crystal; system; theory; remark; result
gaseous SiMe3(NMe2); name: (dimethylamino)trimethylsilane (DMATMS); PBE0-D3(BJ)//ωB97X-D3(BJ); not checked against measurements; "vertical IP 7.85 eV; adiabatic ionization energy (AIE) 7.34 eV"
gaseous Sn(NH2)4; name: tetraamidotin; ωB97M-V//ωB97X-D3(BJ); not checked against measurements; "vertical IP 9.23 eV; adiabatic ionization energy (AIE) 8.42 eV; adiabatic electron affinity EA_ad 0.02 eV; anion VDE 1.44 eV"
gaseous SnMe(NMe2)2; name: bis(dimethylamido)(methyl)tin; r2SCAN-D4//ωB97X-D3(BJ); not checked against measurements; "vertical IP 6.42 eV; adiabatic ionization energy (AIE) 6.21 eV; EA (vertical) 1.09 eV; adiabatic electron affinity EA_ad 1.81 eV; anion VDE 2.09 eV"
gaseous MoSF; name: fluorosulfidomolybdenum; ωB97M-V//ωB97X-D3(BJ); not checked against measurements; "vertical IP 8.66 eV; adiabatic ionization energy (AIE) 8.43 eV; EA (vertical) 1.63 eV"
gaseous In(SH); name: (sulfanyl)indium; r2SCAN-D4//ωB97X-D3(BJ); not checked against measurements; "vertical IP 8.46 eV; adiabatic ionization energy (AIE) 8.46 eV; EA (vertical) 0.50 eV; adiabatic electron affinity EA_ad 0.58 eV; anion VDE 0.60 eV"
gaseous SiCl(NCO); name: chloro(isocyanato)silicon; r2SCAN-D4//ωB97X-D3(BJ); not checked against measurements; "vertical IP 9.52 eV; adiabatic ionization energy (AIE) 9.07 eV; EA (vertical) 1.10 eV; adiabatic electron affinity EA_ad 1.36 eV; anion VDE 1.59 eV"
gaseous SnOBr; name: bromooxotin; PBE0-D3(BJ)//ωB97X-D3(BJ); not checked against measurements; "vertical IP 9.86 eV; adiabatic IE with rearrangement upon ionization 8.36 eV; EA (vertical) 2.69 eV; adiabatic electron affinity EA_ad 3.13 eV; anion VDE 3.40 eV"
gaseous HfF2(OH)2; name: difluorodihydroxohafnium; PBE0-D3(BJ)//ωB97X-D3(BJ); not checked against measurements; "vertical IP 11.78 eV; adiabatic ionization energy (AIE) 11.19 eV"
gaseous SeH(SH); name: hydrido(sulfanyl)selenium; CCSD(T)//ωB97X-D3(BJ); not checked against measurements; "vertical IP 9.59 eV; adiabatic ionization energy (AIE) 8.81 eV; adiabatic electron affinity EA_ad 0.88 eV; anion VDE 1.98 eV"
gaseous PMe2(NCO); name: (isocyanato)dimethylphosphine; PBE0-D3(BJ)//ωB97X-D3(BJ); not checked against measurements; "vertical IP 8.76 eV; adiabatic ionization energy (AIE) 8.01 eV"
gaseous IrClBr3; name: tribromochloroiridium; r2SCAN-D4//ωB97X-D3(BJ); "not checked against measurements; a ground state's spin is unsure"; "vertical IP 8.76 eV; adiabatic ionization energy (AIE) 8.53 eV; EA (vertical) 3.18 eV; adiabatic electron affinity EA_ad 4.21 eV"
gaseous SeH(tBu); name: (tert-butyl)hydridoselenium; PBE0-D3(BJ)//ωB97X-D3(BJ); -; vertical IP 8.50 eV
gaseous Fe(CO)4(NCMe); name: (acetonitrile)tetracarbonyliron; PBE0-D3(BJ)//ωB97X-D3(BJ); "not checked against measurements; the double hybrid and the other functionals disagree"; "vertical IP 7.28 eV; adiabatic ionization energy (AIE) 6.50 eV; EA (adiabatic, anion made up of loosely associated fragments) 1.70 eV"
gaseous As(SiMe3)Cl2; name: dichloro(trimethylsilyl)arsine; ωB97M-V//ωB97X-D3(BJ); not checked against measurements; "vertical IP 8.75 eV; adiabatic ionization energy (AIE) 8.22 eV; adiabatic electron affinity EA_ad 1.63 eV; anion VDE 3.59 eV"
gaseous SiH(OMe)3; name: trimethoxysilane; PBE0-D3(BJ)//ωB97X-D3(BJ); not checked against measurements; "vertical IP 10.07 eV; adiabatic ionization energy (AIE) 9.49 eV"
gaseous YH2(OH); name: dihydrido(hydroxo)yttrium; B2GP-PLYP-D3(BJ)//ωB97X-D3(BJ); not checked against measurements; "vertical IP 8.97 eV; adiabatic IE with rearrangement upon ionization 6.96 eV; EA (vertical) 0.36 eV; adiabatic electron affinity EA_ad 0.66 eV; anion VDE 0.80 eV"
gaseous PdCl2; name: palladium dichloride; r2SCAN-D4//ωB97X-D3(BJ); not checked against measurements; "vertical IP 10.05 eV; adiabatic ionization energy (AIE) 10.03 eV; adiabatic electron affinity EA_ad 3.69 eV; anion VDE 3.90 eV"
gaseous FeCl(CO)3; name: tricarbonylchloroiron; PBE0-D3(BJ)//ωB97X-D3(BJ); "not checked against measurements; a ground state's spin is unsure"; "vertical IP 8.51 eV; adiabatic ionization energy (AIE) 7.73 eV; EA (vertical) 1.37 eV; adiabatic electron affinity EA_ad 2.75 eV"
gaseous TaF3Cl; name: chlorotrifluorotantalum; B2GP-PLYP-D3(BJ)//ωB97X-D3(BJ); not checked against measurements; "vertical IP 8.59 eV; adiabatic ionization energy (AIE) 7.44 eV; EA (vertical) 1.03 eV; adiabatic electron affinity EA_ad 1.96 eV; anion VDE 2.63 eV"
gaseous Si(NH2)2; name: diamidosilicon; PBE0-D3(BJ)//ωB97X-D3(BJ); not checked against measurements; "vertical IP 8.66 eV; adiabatic ionization energy (AIE) 8.08 eV"
gaseous Hf(MeCp); name: (methylcyclopentadienyl)hafnium; PBE0-D3(BJ)//ωB97X-D3(BJ); not checked against measurements; "vertical IP 5.85 eV; EA (vertical) 0.35 eV"
gaseous Sc(SiH3)3; name: tris(silyl)scandium; B2GP-PLYP-D3(BJ)//ωB97X-D3(BJ); not checked against measurements; "vertical IP 8.56 eV; adiabatic IE with rearrangement upon ionization 6.27 eV; EA (vertical) 1.73 eV; adiabatic electron affinity EA_ad 2.08 eV; anion VDE 2.28 eV"
gaseous GeH3(CF3); name: (trifluoromethyl)germane; ωB97M-V//ωB97X-D3(BJ); not checked against measurements; "vertical IP 11.84 eV; adiabatic ionization energy (AIE) 10.44 eV"
gaseous SiI(NMe2); name: (dimethylamido)iodosilicon; B2GP-PLYP-D3(BJ)//ωB97X-D3(BJ); not checked against measurements; "vertical IP 8.46 eV; adiabatic ionization energy (AIE) 8.11 eV; EA (vertical) 0.08 eV; adiabatic electron affinity EA_ad 0.64 eV; anion VDE 1.42 eV"
gaseous TaCl(OMe); name: chloro(methoxo)tantalum; PBE0-D3(BJ)//ωB97X-D3(BJ); "not checked against measurements; a ground state's spin is unsure"; "vertical IP 7.32 eV; adiabatic ionization energy (AIE) 7.07 eV; EA (vertical) 0.77 eV; adiabatic electron affinity EA_ad 0.83 eV; anion VDE 0.95 eV"
gaseous SnH2(thf); name: dihydrido(tetrahydrofuran)tin; ωB97M-V//ωB97X-D3(BJ); not checked against measurements; "vertical IP 7.70 eV; adiabatic IE to a weakly bound cationic complex of fragments 6.69 eV; EA (adiabatic, anion made up of loosely associated fragments) 0.73 eV; vertical photodetachment energy of the anion (loosely associated fragments) 1.39 eV"
gaseous AlH2(tBu); name: (tert-butyl)dihydridoaluminium; PBE0-D3(BJ)//ωB97X-D3(BJ); -; "vertical IP 8.79 eV; adiabatic ionization energy (AIE) 7.88 eV"
gaseous IrOBr2; name: dibromooxoiridium; B2GP-PLYP-D3(BJ)//ωB97X-D3(BJ); "not checked against measurements; spin-contaminated"; "vertical IP 9.05 eV; anion VDE 3.24 eV"
gaseous Ga(NMe3); name: (trimethylamine)gallium; PBE0-D3(BJ)//ωB97X-D3(BJ); not checked against measurements; "vertical IP 4.80 eV; adiabatic ionization energy (AIE) 4.76 eV"
gaseous F2; name: fluorine; B2GP-PLYP-D3(BJ)//ωB97X-D3(BJ); -; "vertical IP 15.56 eV; adiabatic ionization energy (AIE) 15.50 eV"
gaseous In(iPr)3; name: triisopropylindium; ωB97M-V//ωB97X-D3(BJ); not checked against measurements; "vertical IP 7.86 eV; adiabatic ionization energy (AIE) 6.97 eV; adiabatic electron affinity EA_ad 0.52 eV; anion VDE 1.15 eV"
gaseous ZnEt2(NHMe2); name: (dimethylamine)diethylzinc; PBE0-D3(BJ)//ωB97X-D3(BJ); not checked against measurements; "vertical IP 7.62 eV; adiabatic ionization energy (AIE) 6.87 eV"